Calculated properties

a-InGaZnO4 model prepared by cooling at 270 K/ps, Zn atom (bonded to 4 O; to 5 O without the defect; 2.35 Å from the defect) at an O vacancy (charge 0; the missing O was bonded to 1 In and 3 Zn; nearest metals In at 1.4 Å, Zn at 1.7 Å, Zn at 2.1 Å, Zn at 2.4 Å and Ga at 3.7 Å); LAK on r²SCAN geometries (remark: such values missed their lab check; a learned potential made the glass); QCC C_Q for Zn-67 32.5 MHz